First-principles data

Q: What does DFT (PBEsol) give for ZrPtSi (#62) (-3% biaxial strain in the (001) plane)?
A: The longest center-to-vertex distance in the Pt coordination polyhedron is 2.509 Å and the εzz (z normal to the (001) plane) is 2.321 %.

Task: estimate the DFT (PBEsol) result for PtPd3Ge4 (Pm) (-3% biaxial strain in the (001) plane).
Answer: longest center-to-vertex distance in the Pt coordination polyhedron 3.004 Å and εzz (z normal to the (001) plane) 3.818 %

Q: What does r2SCAN+rVV10 give for WPtS2Se2 (#12) (at 2 GPa)?
A: The longest center-to-vertex distance in the Pt coordination polyhedron is 2.541 Å and the (V − V0)/V0 is -4.703 %.

Task: estimate the DFT (PBE) result for PtNiGeSi (Pm) (+1.2% biaxial strain in the (001) plane).
Answer: longest center-to-vertex distance in the Pt coordination polyhedron 2.991 Å and εzz (z normal to the (001) plane) -1.301 %

Task: estimate the r2SCAN meta-GGA result for Co2PtNiGe8 (#12) (+1.6% biaxial strain in the (001) plane).
Answer: longest center-to-vertex distance in the Pt coordination polyhedron 2.634 Å and εzz (z normal to the (001) plane) -1.716 %

Q: What does DFT (PBEsol) give for Pt3NiGe2Si2 (#6) (+1.5% biaxial strain in the (001) plane)?
A: The longest center-to-vertex distance in the Pt coordination polyhedron is 3.077 Å and the εzz (z normal to the (001) plane) is -1.561 %.

Q: What does DFT (PBEsol) give for PtPd2NiSi4 (#6) (+3% uniaxial strain along [010])?
A: The longest center-to-vertex distance in the Pt coordination polyhedron is 2.834 Å and the mean transverse strain ε_trans is -1.149 %.

Q: What does DFT (PBE) give for PtNi3Si4 (Pm) (+1.5% uniaxial strain along [010])?
A: The longest center-to-vertex distance in the Pt coordination polyhedron is 2.799 Å and the mean transverse strain ε_trans is -0.593 %.

Q: What does DFT (PBE) give for MnPtNi2 (#25) (-1.6% biaxial strain in the (010) plane)?
A: The longest center-to-vertex distance in the Pt coordination polyhedron is 2.737 Å and the εzz (z normal to the (010) plane) is 1.693 %.

Q: What does DFT (PBEsol) give for PtPdTe4 (#10) (+2% biaxial strain in the (001) plane)?
A: The longest center-to-vertex distance in the Pt coordination polyhedron is 2.711 Å and the εzz (z normal to the (001) plane) is -1.482 %.

Q: What does DFT (PBEsol) give for PtPd2Cd (C2/m) (+2.25% biaxial strain in the (100) plane)?
A: The longest center-to-vertex distance in the Pt coordination polyhedron is 2.897 Å and the εzz (z normal to the (100) plane) is -1.877 %.

Q: What does DFT (PBEsol) give for Fe4PtNi3 (#12) (-1% biaxial strain in the (001) plane)?
A: The longest center-to-vertex distance in the Pt coordination polyhedron is 2.556 Å and the εzz (z normal to the (001) plane) is 0.581 %.

Task: estimate the DFT (PBEsol) result for Pt7Si4 (Imm2) (+0.5% biaxial strain in the (100) plane).
Answer: longest center-to-vertex distance in the Pt coordination polyhedron 2.955 Å and εzz (z normal to the (100) plane) -0.751 %

Q: What does DFT (PBE) give for Pt3Se4Te2 (#12) (at 0.5 GPa)?
A: The longest center-to-vertex distance in the Pt coordination polyhedron is 2.682 Å and the (V − V0)/V0 is -2.295 %.

Task: estimate the DFT (PBEsol) result for IrPtNi6Si8 (#6) (-1.2% biaxial strain in the (001) plane).
Answer: longest center-to-vertex distance in the Pt coordination polyhedron 2.782 Å and εzz (z normal to the (001) plane) 1.249 %

Task: estimate the DFT (PBEsol) result for MnFePtNi9 (#38) (-1.2% biaxial strain in the (001) plane).
Answer: longest center-to-vertex distance in the Pt coordination polyhedron 2.579 Å and εzz (z normal to the (001) plane) 0.995 %